Simulation summary

The (101) surface of Sr3LaO4 (I4/mmm) was studied in r2SCAN, where its E_vac − EF equals 2.82 eV.
Within the Boltzmann equation for a metal (r²SCAN, scaled by Ziman's formula, with PBEsol's spin-orbit correction), Ta6GaAl3 (Amm2) (spin-orbit: if heavy) is found to have a ρph(77 K) from Ziman's formula (r2SCAN, with any SOC correction) of 3.01 μΩ·cm.
Within r²SCAN+rVV10, ordered SnTe₀.₈Se₀.₂ (I4/m, no. 87) is found to have a net magnetic moment μ of 0.00 Bohr magnetons per atom.
Within PBEsol, a (310)-oriented surface of scandium zinc nitride Sc₃ZnN (Pm-3m, no. 221) is found to have an E_surf of 1.75 J m-2.
ordered Cd₀.₅Zn₀.₅As₂ (P2₁/c, no. 14) was studied in r2SCAN, where its net magnetic moment μ equals 0.00 Bohr magnetons per atom.
Within r²SCAN+U, β′-MoO₃ (temperature: 300) is found to have a lattice thermal conductivity along the most conductive direction at room temperature (BTE, r2SCAN+U) of 7.78 W/(m·K), a directionally averaged isotopically pure lattice thermal conductivity κ_lat at room temperature from the Boltzmann transport equation with r²SCAN+U of 4.75 W/(m·K), a four-phonon contribution to the total scattering rate of heat-carrying phonons at room temperature (BTE, r2SCAN+U) of 9.4 %, a Λ50 (r2SCAN+U phonon BTE, 300 K) of 9.5 nm, a r2SCAN+U phonon thermal conductivity in the a direction at room temperature from Boltzmann transport theory of 7.78 W/(m·K) and a lattice thermal conductivity along the b axis at room temperature (BTE, r2SCAN+U) of 3.30 W/(m·K).
Within r2SCAN, LiMgAlO3 (Imm2) is found to have a net magnetic moment μ of 0.00 Bohr magnetons per atom.
KNaGa₂Bi₂Sb₆ (Pmn2₁, no. 31) (temperature: 600, bands: hse06, carriers: electrons, doping: 19) was studied in strained cells' stresses (r²SCAN+rVV10), where its longitudinal elastic constant supplied to AMSET equals 49 GPa.